cubic ZnSe(110) covered by orthorhombic Sr₂Nb₂O₇(010); r2SCAN+rVV10 with HSE06 band edges; barrier height for holes going from Sr₂Nb₂O₇ to ZnSe -2.95 eV; barrier height for electrons going from ZnSe to Sr₂Nb₂O₇ -1.24 eV
film of monoclinic MgV₂O₆(201) on hexagonal K₃Sb(0001); r2SCAN+rVV10; separation work 0.917 J m-2; smallest cross-interface atomic separation 2.62 Å; interface dipole barrier 4.08 eV
Pm-3m NiAl(110) on C2/c GdNbO4(010); r2SCAN+rVV10 (remark: this method failed a lab check: work of separation); separation work 0.706 J m-2
film of cubic Pt(111) on rhombohedral NiTiO₃(0001); r2SCAN+rVV10; smallest cross-interface atomic separation 2.56 Å; interface dipole barrier 1.14 eV
film of trigonal Sb₂Te(0001) on cubic VN(100); r2SCAN+rVV10; separation work 0.544 J m-2; smallest cross-interface atomic separation 2.95 Å; ΔΦ (Sb₂Te relative to VN) 0.445 eV
interface between In₃Ga and amorphous ZrO₂; DFT-r2SCAN (remark: a learned potential made the glass; this method failed a lab check: effective work function on HfO₂); metal gate effective work function 4.05 eV
film of trigonal Ta₂C(0001) on tetragonal BaO₂(001), lattice match 2; r2SCAN+rVV10 (remark: this method failed a lab check: work of separation); separation work 5.41 J m-2
film of hexagonal YCo₅(112̄1) on cubic HfPdSn(100); r2SCAN+rVV10; smallest cross-interface atomic separation 2.49 Å; interface dipole barrier -0.179 eV
titanium tantalum carbide (TiTaC₂) [I4₁/amd]; DFT-r2SCAN; compression modulus 303 GPa
dysprosium nickel silicide (Dy₃Ni₆Si₂) [Im3̄m]; DFT-r2SCAN; volume per atom 15 A^3/atom
film of monoclinic LaTaO₄(001) on cubic SrTiO₃(110), lattice match 2; r2SCAN+rVV10; separation work 1.30 J m-2; smallest cross-interface atomic separation 2.15 Å; interface dipole barrier 0.405 eV
Y on AlAs(001); r2SCAN with HSE06 band edges (remark: this method failed a lab check: a barrier's change between two contacts on one III–V crystal; this method failed a lab check: a barrier's change between two nitrides or other such compounds on Si or Ge); n-type SBH 0.359 eV; p-type SBH 1.63 eV
amorphous Al₀.₆Hf₀.₄O₁.₄₆N₀.₁₆ deposited on 4H-SiC; DFT-r2SCAN (remark: a learned potential made the glass); insulator density 5.83 g/cm^3; optical permittivity of the dielectric 3.47
CH/In2Se3-down heterobilayer; HSE06 with r2SCAN's spin-orbit shift; computed energy gap of In₂Se₃-down 1.50 eV; computed energy gap of CH 4.32 eV
Cu(001) on SiO2(110) (rutile structure); r2SCAN+rVV10; film–substrate separation 1.88 Å
film of tetragonal Ba₃SiO₅(001) on cubic BeSe(100), lattice match 2; r2SCAN+rVV10; interface dipole barrier -2.64 eV